{"compound": "O at the Σ9 (114)[1-10] symmetric tilt grain boundary in bcc W", "system": "most stable site, one solute atom per 0.85 nm²", "method": "r2SCAN", "r_min(O–W) measured from the solute [Å]": 2.07, "O solute charge from Bader analysis [e]": -1.28, "Voronoi volume of the O solute [Å^3]": 12.2}
{"compound": "monoclinic (P21/c) Hf0.5Zr0.5O2", "system": "clamped to the polar phase's (111) plane at -2% biaxial strain, in its own lowest orientation, one quasi-random Hf16Zr16O64 cell", "method": "r2SCAN", "remark": "not checked against measurements; the monoclinic phase is strongly distorted", "energy difference from the polar Pca2_1 film, E − E_film(Pca2_1) [meV per formula unit]": -7.4}
{"compound": "NH* + O* -> OH* + N* step on the Mo(110) slab", "method": "optB88-vdW//rev-vdW-DF2", "remark": "the same calculation in rev-vdW-DF2 missed its lab check", "activation barrier with respect to the separately adsorbed reactants [eV]": 1.65}
{"compound": "wurtzite GaN", "space_group": "P63mc", "system": "Sn on Ga's site next to a vacancy of N, net spin 1 μB at charge +1 and 0 μB at charge 0", "method": "HSE06", "trap level E_t − E_v (+/0) [eV]": 2.57, "donor ionization energy (+/0) [eV]": 0.64}
{"compound": "amorphous InGaZnO₄ (a-InGaZnO₄)", "system": "O atom (bonded to 1 In, 1 Ga and 1 Zn; 2.73 Å from the defect) at interstitial H (charge -1; as a hydroxyl; nearest metals Zn at 2.3 Å, Ga at 2.3 Å, Ga at 2.5 Å, Ga at 2.6 Å and Zn at 2.9 Å)", "method": "LAK on r²SCAN geometries", "remark": "such values missed their lab check; a learned potential made the glass; it may ionize in a larger cell; metals trap two of the electrons, and in HSE06 such forms are almost never as stable as charge +1", "¹⁷O NMR quadrupolar coupling parameter C_Q [MHz]": -4.28}
{"compound": "In-Ga-Zn oxide (amorphous, 2:2:1 metal atomic ratio)", "system": "O atom (bonded to 1 In and 2 Zn; 2.79 Å from the defect) at interstitial H (charge -1; as H on metal; nearest metals In at 1.9 Å, In at 2.0 Å, Zn at 2.5 Å, Ga at 2.7 Å and Zn at 3.1 Å)", "method": "LAK on r²SCAN geometries", "remark": "such values missed their lab check; a learned potential made the glass; usually not the lowest form at this charge; includes a lasting rearrangement of the glass", "¹⁷O NMR quadrupolar coupling parameter C_Q [MHz]": 5.10}
{"compound": "gas-phase electron-impact dissociative ionization IrH(PF₃)₃ + e⁻ → PF₃⁺ + IrH(PF₃)₂ + 2e⁻", "method": "B2GP-PLYP-D3(BJ)//ωB97X-D3(BJ)", "remark": "not checked against measurements", "reaction threshold energy from thermochemistry at 0 K [eV]": 13.57}
{"compound": "clean Si(001)-2x1", "system": "reaction N (adatom) + Si (top layer) → N (top layer) + Si (adatom) (an adatom's exchange into the top layer), 2.36 nm² cell", "method": "transition-state theory on r²SCAN+rVV10", "remark": "not checked against measurements; a bare dimer is flat rather than buckled in some state; its electronic state is in doubt", "log k (base 10, s⁻¹), 400 °C": 4.8, "log k (base 10, s⁻¹), 600 °C": 6.7, "log k (base 10, s⁻¹), 800 °C": 7.9, "log k (base 10, s⁻¹), 1000 °C": 8.7}
{"compound": "zinc-blende GeSi", "space_group": "F-43m", "system": "interstitial F, ordered model, charge -1, no free-carrier scattering", "method": "r²SCAN + T-matrix and Boltzmann transport", "remark": "this method missed its lab check on dopants that give free carriers; the real, disordered material conducts heat much less well", "threshold defect concentration (10% decrease in lattice thermal conductivity κ_lat, 300 K) [per cm³]": 1.9e+19, "threshold defect concentration (50% decrease in lattice thermal conductivity κ_lat, 300 K) [per cm³]": 2.7e+20}
{"compound": "Rh(C₂H₅)(CO)₂(ads) on Rh(111)", "method": "optB88-vdW//rev-vdW-DF2", "remark": "the same calculation in rev-vdW-DF2 missed its lab check", "ΔE_f [Rh(s), CH₄(g), H₂O(g), H₂(g) reference] [eV]": 3.21}
{"compound": "β-Ga₂O₃ film (C2/m phase, (010) orientation, free-standing, 10 cation layers)", "system": "indexed on a 12.2 × 3.0 × 5.8 Å cell, with 2 H2O taken up on each face per 69 Å² cell", "method": "r²SCAN+rVV10", "remark": "this method missed its lab check", "surface energy (mean of both faces, relative to the crystal and free H2O at 0 K) [J m-2]": 0.9, "energy of adsorption on the initially bare film, per H₂O (negative when energetically favoured) [eV]": -1.884}
{"compound": "Mg at the coincidence boundary between Mo (110) and Ru (0001)", "system": "one solute atom per 1.05 nm², matched at 15:16 surface cells, rotated by 24.7°, Ru strained by 3% and 0.9%", "method": "PBEsol", "remark": "the same calculation in r2SCAN missed its lab check; an idealized interface, with no sites tried inside the Ru", "change in Griffith work of interfacial separation per solute atom (Rice-Wang, negative if embrittling), solute on the molybdenum fracture surface [eV]": -0.99}
{"compound": "bare Ir(111)", "system": "Al atom (in AlCl2; bonded to 2 Cl, and to 3 Ir of the surface) of the adsorbed product of the step AlCl3 → AlCl2* + Cl*, coverage 0.98 per nm²", "method": "RPBE ΔSCF on r²SCAN+rVV10 geometries", "remark": "not checked against measurements; the product may have lower forms", "ΔBE(Al 2p3/2) vs. Al bonded to 3 Cl in gas-phase AlCl₃, after adding the work function Φ of the adsorbate-free surface [eV]": -3.98}
{"compound": "platinum in place of an titanium atom in amorphous Ti₄₂C₁₇N₄₁", "system": "mean over sites", "method": "r2SCAN", "remark": "not checked against measurements; a learned potential made the glass; some hops differ from the host atom's; some hops don't start from their lowest state; sites were chosen for an easy hop of the host's atom", "binding energy of the solute–V_Ti pair at neighbouring sites (positive = bound) [eV]": -0.14, "ΔE_a vs Ti self-diffusion, vacancy hop (barrier difference − binding) [eV]": -0.39}
{"compound": "gas-phase DEA reaction WBr₃ + e⁻ → WBr₂ + Br⁻", "method": "r²SCAN-D4//ωB97X-D3(BJ)", "remark": "not checked against measurements", "reaction threshold energy from thermochemistry at 0 K [eV]": 0.57}
{"compound": "3R-molybdenum disulfide", "system": "N interstitial", "method": "r²SCAN+rVV10 with HSE06 band edges", "remark": "a lower state may be missing", "acceptor ionization energy (0/−) [eV]": 0.64, "trap depth E_c − E_t (0/−) [eV]": 0.79}
{"compound": "CHNH(a) → HCN(a) + H(a) on the Ru(10-15) facet", "method": "harmonic transition-state theory on rev-vdW-DF2", "remark": "this method missed its lab check on barriers", "lg(k_fwd/s⁻¹) at 200 °C": 3.5, "lg(k_fwd/s⁻¹) at 300 °C": 5.3, "lg(k_fwd/s⁻¹) at 400 °C": 6.5, "300 °C reverse rate constant per site at unit coverages, log10(k/s⁻¹)": 0.8}
{"compound": "gaseous Zr(OtBu)", "system": "name: (tert-butoxo)zirconium", "method": "B2GP-PLYP-D3(BJ)//ωB97X-D3(BJ)", "remark": "spin-contaminated", "E_elec(S = 3/2) − E_elec(S = 1/2) [eV]": 0.47}
{"compound": "AlN(10-10), with one NH2 on each top Al and one H on each top N, after adsorbing 6.5 HCl per nm²", "system": "removal of one surface atom as NH3(g), 0.93 nm² cell", "method": "rev-vdW-DF2//r²SCAN+rVV10", "remark": "not checked against measurements; an upper bound", "energy of removal at the most favourable site found, using surface ligands where any are needed [eV]": 0.78}
{"compound": "gas-phase DEA reaction RuOF₂ + e⁻ → RuF₂ + O⁻", "method": "B2GP-PLYP-D3(BJ)//ωB97X-D3(BJ)", "remark": "not checked against measurements", "reaction threshold energy from thermochemistry at 0 K [eV]": 3.06}
{"compound": "OH-terminated amorphous SiO₂ (4.1 OH nm⁻²)", "system": "reaction Mo(CO)6 → Mo(CO)5* + CO at a full inhibitor layer of acetic acid (bound by AcOH + OH* → C2H3O2* + H2O; 3.4 per nm²), less one molecule per cell,, 1.45 nm² cell, gas at 10 Pa", "method": "transition-state theory on r²SCAN+rVV10", "remark": "not checked against measurements; one patch of a glass that a learned potential made; the slab has a lower form; with estimated vibrations", "log10 of the site-normalized net reaction rate in s⁻¹ at 150 °C, with competing channels neglected": -9.2, "log10 of the site-normalized net reaction rate in s⁻¹ at 250 °C, with competing channels neglected": -7.3, "log10 of the site-normalized net reaction rate in s⁻¹ at 350 °C, with competing channels neglected": -6.1}
{"compound": "AlTiN₂", "space_group": "#141", "system": "migration of the Co_N–V_N pair, an ordered alloy", "method": "optB86b-vdW on r²SCAN geometries", "remark": "not checked against measurements; a lower path may be missing; activation energies built on it missed their lab check", "migration energy for three-dimensional diffusion [eV]": 3.37, "highest saddle-point energy for solute jumps, relative to the most stable solute–vacancy pair [eV]": 0.91}
{"compound": "gaseous SF", "system": "name: sulfur monofluoride", "method": "B2GP-PLYP-D3(BJ)//ωB97X-D3(BJ)", "remark": "not checked against measurements", "IE_v [eV]": 10.20, "EA_vert [eV]": 1.97, "anion vertical electron detachment energy (VEDE) [eV]": 2.32}
{"compound": "(2×1)-reconstructed Si(100) surface with each dimer atom capped by a single F", "system": "etch step (*Si)2SnF2 + HF(g) → (*Si)SnF3 + *SiH (HF breaking the Sn-Si back bond; once the site has reacted with 1 F2; Sn in place of the reacting Si atom), 1.18 nm² cell", "method": "r²SCAN+rVV10", "zero-point energy correction to the barrier relative to the adsorbed reactant [eV]": -0.14, "ZPE correction to E_TS (referenced to the separated reactants) [eV]": -0.07, "change in zero-point energy upon adsorption, before reaction [eV]": 0.07, "ZPE correction to ΔE_rxn (product relative to separated reactants) [eV]": 0.01}
{"compound": "vacuum-separated ZrO₂ (101) slab containing 2 cation planes and constructed from the tetragonal structure (space group P42/nmc)", "system": "indexed on a 3.6 × 3.6 × 5.2 Å cell, with 4 × (O replaced by 2 F) on each face per 45 Å² cell", "method": "r²SCAN+rVV10", "remark": "not checked against measurements; the film left that phase as it relaxed, and what it became depends on the search; the phase may yet survive in DFT", "area-normalized excess energy ΔE/2A (average of both faces, relative to the crystal and free HF and H₂O at 0 K) [J m-2]": -1.234, "total energy referenced to the monoclinic (P21/c) bulk crystal and isolated HF and H₂O at T = 0 K [meV per cation]": -814.7, "surface reaction energy for HF on the bare film, per O swapped for 2 F with H₂O eliminated (negative if downhill) [eV]": -1.864, "magnitude of the vacuum-level offset between the two faces [eV]": 0.00}
{"compound": "the aqueous cleavage of the Ge-Si bond of GeH(GeH3)2-SiH3 (a cluster model of SiGe) by OH⁻", "system": "3 further explicit waters, etchant at 1 mol/L, direct path with no adduct", "method": "LC-ωPBE-D3(BJ)/SMD//B3LYP-D4", "remark": "this method missed its lab check", "G_rel of the reactant complex (RC) at 25 °C, with the infinitely separated reactants set to zero [kJ/mol]": 32.7, "free energy at 25 °C of the bond-cleaved intermediate with a new group on the centre, relative to the isolated reactants [kJ/mol]": 128.0, "relative Gibbs energy of TS2 (hydrogen transfer, 25 °C, separated reactants as zero) [kJ/mol]": 136.3, "ΔG of the product complex vs. separated reactants (25 °C) [kJ/mol]": 35.0}
{"compound": "isolated neutral P–Rb diatomic system", "system": "lowest electronic state found, classical scattering by the repulsive part of the potential, by centre-of-mass energy", "method": "scalar-relativistic r²SCAN", "remark": "not checked against measurements", "diffusion cross section at 100 eV [Å²]": 4.00, "diffusion cross section at 300 eV [Å²]": 2.31, "diffusion cross section at 1000 eV [Å²]": 1.09, "diffusion cross section at 3000 eV [Å²]": 0.512}
{"compound": "isolated neutral Xe–Pt diatomic system", "system": "lowest electronic state found, relative to the separate atoms", "method": "scalar-relativistic Hartree-Fock", "remark": "not checked against measurements", "pair potential V(r) at r = 0.9 Å [eV]": 554.6, "pair potential V(r) at r = 1 Å [eV]": 353.8, "pair potential V(r) at r = 1.1 Å [eV]": 225.9}
{"compound": "amorphous In₂O₃ (a-In₂O₃)", "system": "O atom (bonded to 4 In at 2.14 to 2.35 Å), defect-free, quenched sample 1", "method": "r²SCAN with semicore states", "remark": "such values missed their lab check; a learned potential made the glass", "¹⁷O NMR quadrupolar coupling parameter C_Q [MHz]": -2.16}
{"compound": "zinc-blende gallium arsenide", "system": "Sb incorporated on the Ga sublattice, neutral, 1e20 defects/cm³", "method": "r²SCAN + T-matrix and Boltzmann transport", "remark": "this method missed its lab check; rough, as its electronic state depends on the k-points", "relative reduction in κ_ph (300 K) [%]": 63, "increase in thermal resistivity at 300 K [m K/kW]": 40}
{"compound": "cubic BAs", "space_group": "F-43m", "system": "F on As's site, neutral, F relaxed off the site, 1e20 defects/cm³", "method": "r²SCAN + T-matrix and Boltzmann transport", "remark": "this method missed its lab check", "⟨τ_ph-def⁻¹⟩ at 1.5 THz (IFC perturbation only) [ns⁻¹]": 2.7, "⟨τ_ph-def⁻¹⟩ at 2 THz (IFC perturbation only) [ns⁻¹]": 260, "⟨τ_ph-def⁻¹⟩ at 3 THz (IFC perturbation only) [ns⁻¹]": 41, "⟨τ_ph-def⁻¹⟩ at 4 THz (IFC perturbation only) [ns⁻¹]": 97, "⟨τ_ph-def⁻¹⟩ at 6 THz (IFC perturbation only) [ns⁻¹]": 81, "⟨τ_ph-def⁻¹⟩ at 8 THz (IFC perturbation only) [ns⁻¹]": 83}
{"compound": "OH-terminated amorphous HfO₂ (6.7 OH nm⁻²)", "system": "reaction O-H* + Hf(OtBu)4 → O-Hf(OtBu)3* + tBuOH (Hf(OtBu)4 = tetrakis(tert-butoxo)hafnium) at a full inhibitor layer of (dimethylamino)trimethylsilane (bound by SiMe3(NMe2) + H* → SiC3H9* + C2H7N; 2.5 per nm²), less one molecule per cell,, 1.19 nm² cell, gas at 10 Pa", "method": "transition-state theory on ωB97M-V//r²SCAN+rVV10", "remark": "not checked against measurements; crowded by its periodic images; one patch of a glass that a learned potential made; with estimated vibrations", "Arrhenius activation energy of the reaction from the adsorbed state at 250 °C [eV]": 1.46, "base-10 logarithm of the unimolecular rate constant from the adsorbed state in s⁻¹ at 250 °C": -4.1}